Calculated properties

crystal	space group	case	theory	remark	result
Sr₂CdO₂Br₂	C2/m	-	HSE06+BSE	-	refractive index at 589 nm including excitonic effects 2.099
LaIn₂SbTe₆	Pm	-	r²SCAN+rVV10	-	frequency of the lowest Γ-point optical mode (negative values denote imaginary frequencies) 15.46 cm⁻¹
SnH₄	C2/c	-	r²SCAN+D3(BJ)	doubtful: two programs disagree under rVV10	atomic volume 15 Å^3/atom
Mg₄LiAg₂	R3̄m	fixed Mg₄PdAg₂ cell	HSEsol+SOC	-	calculated band gap Eg 0.0 eV
LaAgCdAs2	P3m1	-	DFT-LDA	doubtful: the gap is so narrow that the bands may be inverted	harmonic average of the effective mass of holes over crystal directions 0.075 m₀
Sc₂S₂Se	Immm	-	GGA-PBEsol	-	calculated lowest direct band-gap energy E_dir 1.500 eV
BaSrBiF	P4/nmm	-	PBEsol+D3	-	bulk modulus K 32 GPa
Ta3MoGeP3	Amm2	-	r²SCAN	-	intrinsic resistivity at 300 K 38 μΩ cm
K₂HSeI	P2₁/m	-	r²SCAN+D3(BJ)-ATM	-	average electronic part of the relative permittivity 2.873; directionally averaged long-wavelength refractive index 1.695
ScAu₂Ga₄	R3̄m	-	GGA-PBEsol	-	frequency of the lowest Γ-point optical mode (negative values denote imaginary frequencies) 45.05 cm⁻¹
LiInTe2	P-3m1	at 2 GPa	revTPSS	-	atomic volume 25 Å^3/atom
Sc₂In₂AlN₅	R3m	fixed Sc₂Ga₂AlN₅ cell	EV93	-	average electronic part of the relative permittivity 7.663; directionally averaged long-wavelength refractive index 2.768; refractive index difference ne − no -0.074